{"compound": "CH3CHCH adsorbed on the Al-terminated (110) surface of γ-TiAl", "method": "RPBE//rev-vdW-DF2", "remark": "the same calculation in rev-vdW-DF2 missed its lab check", "formation energy referenced to gas-phase CH4 and H2 [eV]": 3.45}
{"compound": "Ni(EtCp) adsorbed on Al/Ni-terminated NiAl(110)", "method": "RPBE//rev-vdW-DF2", "remark": "the same calculation in rev-vdW-DF2 missed its lab check", "ΔE_f (vs. Ni(s), CH4(g), H2(g)) [eV]": 7.75}
{"compound": "cyclo[CH2CH2CH2CH2CH] adsorbed on Si-terminated Mo3Si(110)", "method": "RPBE//rev-vdW-DF2", "remark": "the same calculation in rev-vdW-DF2 missed its lab check", "formation energy referenced to gas-phase CH4 and H2 [eV]": 4.81}
{"compound": "interstitial N2 molecule in amorphous In-Ga-Zn oxide (In:Ga:Zn = 3:1:1)", "system": "relative to N2 gas with E_F at the conduction band minimum, for a void-adjacent site whose q = 0 configuration is molecular N2 with neither N metal-bound", "method": "HISS", "remark": "a learned potential made the glass; not checked against measurements; without dispersion; one site in one model", "defect formation energy, q = 0 [eV]": 0.87}
{"compound": "CoCp adsorbed on Co/Si-terminated CoSi(100)", "method": "rev-vdW-DF2", "remark": "this method missed its lab check", "ΔE_f (vs. Co(s), CH4(g), H2(g)) [eV]": 4.28}
{"compound": "interstitial F in amorphous In-Zn oxide (In:Zn = 1:2)", "system": "at a site where it rests at charge -1 as a fluoride ion, with F bonded to In at 2.23 Å, Zn at 2.32 Å, In at 2.53 Å, In at 2.56 Å, Fermi level at the conduction band minimum, against ½F2", "method": "hybrid DFT (HSE06)", "remark": "a learned potential made the glass; not checked against measurements; one site in one model", "defect formation energy, q = -1 [eV]": -2.92}
{"compound": "MoO(NH3)(OH) adsorbate on the mixed molybdenum/nitrogen termination of beta-Mo2N(001)", "method": "optB88-vdW//rev-vdW-DF2", "remark": "the same calculation in rev-vdW-DF2 missed its lab check", "ΔE_f [Mo(s), NH3(g), H2O(g), H2(g) reference] [eV]": -3.25}
{"compound": "SiHBr2/C54-TiSi2(131) (Si/Ti-terminated, axis convention a < b < c)", "method": "RPBE//rev-vdW-DF2", "remark": "the same calculation in rev-vdW-DF2 missed its lab check; some starts fell apart, so it may be short-lived", "formation energy (gas-phase references: HBr, SiH4, H2) [eV]": -2.56}
{"compound": "an O vacancy near the interface of SiO2 on the polar faces of 4H-SiC", "system": "0.9 Å into the amorphous SiO2 from interface 1, the Si face, (0001), of 4H-SiC against SiO2, at a site bonded to 2 Si, Fermi level at the VBM of 4H-SiC, against O2 molecules", "method": "HISS", "remark": "one site in one model; not checked against measurements", "formation energy (q = +2) [eV]": 4.63, "formation energy (q = +1) [eV]": 5.92, "formation energy (q = 0) [eV]": 5.97}
{"compound": "CH3C(N)CO on Cu(111)", "method": "r²SCAN+rVV10//rev-vdW-DF2", "remark": "the same calculation in rev-vdW-DF2 missed its lab check", "reaction energy of formation from gaseous CH4, NH3, H2O and H2 [eV]": 5.36}
{"compound": "self-trapped-hole peroxide state (q = +2) in a-In-Ga-Zn-O with In:Ga:Zn = 10:1:1", "system": "on atoms within a few Å of an O site at the top of the valence band, originally bonded to Ga at 1.90 Å, Zn at 2.07 Å, In at 2.20 Å, In at 2.27 Å, Fermi level at the conduction band minimum, against the perfect film", "method": "hybrid DFT (HSE06)", "remark": "a learned potential made the glass; not checked against measurements, and a related check on crystals missed; one site in one model", "defect formation energy, q = +2 [eV]": 1.86}
{"compound": "H_i near the m-HfO2(001)/a-SiO2 interface", "system": "1.6 Å into the amorphous SiO2 from interface 1, bonded to 1 O at charge +1, bonded to 1 Si at charge -1, Fermi level at the VBM of monoclinic HfO2, against H2 molecules", "method": "HISS", "remark": "one site in one model; includes a wider rearrangement of the stack; the H stays a proton, with its electrons on the stack's own atoms; not checked against measurements", "formation energy (q = 0) [eV]": 1.33}